## ScCu₂ [I4/mmm], 15 GPa
PET-OMAD-S (machine-learned potential) results
lowest optical phonon at the zone centre (negative if imaginary): 204.5 cm⁻¹

## CsCl-type RbCl, uniaxially strained by +2.4% along [110]
SevenNet-l3i5 (machine-learned potential) results
lowest optical phonon at the zone centre (negative if imaginary): 71.49 cm⁻¹

## ZrSiC₂ [P6₃mc], uniaxially strained by -2.25% along [0001]
r²SCAN results
lowest optical phonon at the zone centre (negative if imaginary): 29.94 cm⁻¹
mean electronic relative permittivity: 11.95
long-wavelength refractive index (mean over directions): 3.457

## PdNiGe₂ [P4mm]
MACE-MPA-0 (machine-learned potential) results
lowest optical phonon at the zone centre (negative if imaginary): 77.85 cm⁻¹

## wurtzite LiBr [P63mc]
PET-MAD-S 1.6 (machine-learned potential) results
lowest optical phonon at the zone centre (negative if imaginary): 43.42 cm⁻¹

## MnFePdNi₉ [Amm2]
PET-OMat-S (machine-learned potential) results
lowest optical phonon at the zone centre (negative if imaginary): 97.27 cm⁻¹

## SrTiNi₂As₂ [R3m]
PET-OMat-S (machine-learned potential) results
lowest optical phonon at the zone centre (negative if imaginary): 72.13 cm⁻¹

## PdPtSe2S2, sheet, +2.25% uniaxial strain along a shortest lattice vector
PET-OMAD-S+D3(BJ) (machine-learned potential) results
lowest optical phonon at the zone centre (negative if imaginary): 95.19 cm⁻¹

## SnGe₂S₃ [I4/mmm], lattice parameters set to SnGe₂Se₃ values
SevenNet-0 (machine-learned potential) results
lowest optical phonon at the zone centre (negative if imaginary): -165.6 cm⁻¹

## CsLa₂CAs [P4mm]
PBEsol results
lowest optical phonon at the zone centre (negative if imaginary): -309.0 cm⁻¹

## Ag₂H [P3̄m1]
r²SCAN results
lowest optical phonon at the zone centre (negative if imaginary): -165.0 cm⁻¹

## Sn₅Te₄ [I4/mmm]
PBEsol results
remark: doubtful: it relaxed to a cell whose proportions differ from the given one's by over 8%
lowest optical phonon at the zone centre (negative if imaginary): -27.33 cm⁻¹

## α-GeTe [R3m], 1.5 GPa
PBEsol results
lowest optical phonon at the zone centre (negative if imaginary): 74.48 cm⁻¹

## InBNAs [P3m1]
PBEsol results
lowest optical phonon at the zone centre (negative if imaginary): 91.43 cm⁻¹

## W₅MoN₆ [P3m1]
PET-OMAD-S (machine-learned potential) results
lowest optical phonon at the zone centre (negative if imaginary): 37.51 cm⁻¹

## BC8 Si, (001) in-plane biaxial strain of +2%
LDA results
lowest optical phonon at the zone centre (negative if imaginary): 152.5 cm⁻¹